Simulation summary

MACE-MPA-0 (machine-learned potential) predicts that CoMgSb (F-43m) has a bulk modulus B0 of 75 GPa.
SevenNet-l3i5 (machine-learned potential) gives lithium thioindate (I41/amd) a bulk modulus B0 of 48 GPa.
DFT-PBEsol predicts that WMoIrAl (Pmmm) has a bulk modulus B0 of 268 GPa.
DFT-PBEsol predicts that Sr2Ta2O7 (C2/m) has a bulk modulus B0 of 89 GPa.
DFT-PBEsol gives RaInO6I (P312) a bulk modulus B0 of 81 GPa.
CHGNet 0.3.0 (machine-learned potential) predicts that AlVO4 (P2/c) (remark: doubtful: the cell is unstable against strain in DFT) has a bulk modulus B0 of 184 GPa.
PET-OMat-S (machine-learned potential) gives NbPdCu4 (F-43m) a bulk modulus B0 of 163 GPa.
SevenNet-l3i5 (machine-learned potential) gives LaCo2Ga5 (Immm) a bulk modulus B0 of 98 GPa.
PET-OMAD-S (machine-learned potential) predicts that ZrTaTiSi6 (P2) has a bulk modulus B0 of 145 GPa.
PET-OMAD-S (machine-learned potential) predicts that CaMgTi2O6 (R3) has a bulk modulus B0 of 154 GPa.
PET-MAD-S 1.6 (machine-learned potential) gives MgYZnGa (F-43m) a bulk modulus B0 of 61 GPa.
MACE-MPA-0 (machine-learned potential) predicts that InB3P4 (Cm) has a bulk modulus B0 of 119 GPa.
DFT-PBEsol gives MgCu2SnSe4 (P-42m) a bulk modulus B0 of 61 GPa.
DFT-PBEsol predicts that TaRu2In (Fm-3m) has a bulk modulus B0 of 245 GPa.
PET-OMat-S (machine-learned potential) predicts that CaNiAu (Imma) has a bulk modulus B0 of 88 GPa.
DFT-PBEsol gives Ti3Si4C7 (R3m) a bulk modulus B0 of 195 GPa.
PET-OMat-S (machine-learned potential) gives Ca2MgB2O6 (C2/m) (remark: doubtful: the cell is unstable against strain in DFT) a bulk modulus B0 of 108 GPa.
PET-MAD-S 1.6+D3(BJ) (machine-learned potential) gives Al4Te3S (Cm) a bulk modulus B0 of 26 GPa.
DFT-PBEsol gives MgIn2Ru3Ir3Sn3 (Imm2) a bulk modulus B0 of 194 GPa.
rigid-ion Morse (force field) gives CaZrSiGeO7 (P1) a bulk modulus B0 of 155 GPa.
EAM (force field) gives TaPtAl (Imma) a bulk modulus B0 of 152 GPa.
DFT-PBEsol gives Cs2PuBr6 (P-3m1) a bulk modulus B0 of 12 GPa.
DFT-PBEsol gives Ta2PtAl3 (R-3m) a bulk modulus B0 of 192 GPa.
DFT-PBEsol predicts that ZrNb2Pt (P42/mmc) has a bulk modulus B0 of 197 GPa.
DFT-PBEsol predicts that TiNiAl2 (Cmcm) has a bulk modulus B0 of 137 GPa.
PET-OMat-S (machine-learned potential) gives Sr8IrRu3 (Pm-3m) a bulk modulus B0 of 31 GPa.
PET-OMat-S (machine-learned potential) predicts that Ca2OS (R-3m) has a bulk modulus B0 of 72 GPa.
MACE-MPA-0 (machine-learned potential) gives Ba3Sr3As4P2 (P-62m) a bulk modulus B0 of 34 GPa.
PET-OMAD-S (machine-learned potential) predicts that KGeP (P63mc) has a bulk modulus B0 of 38 GPa.
r²SCAN+rVV10 gives SnTiSe2Te2 (P2/m) a bulk modulus B0 of 32 GPa.
MACE-MPA-0 (machine-learned potential) gives Ag2Cu3 (C2/m) a bulk modulus B0 of 107 GPa.
MACE-MPA-0 (machine-learned potential) gives AlInS2 (R-3m) a bulk modulus B0 of 52 GPa.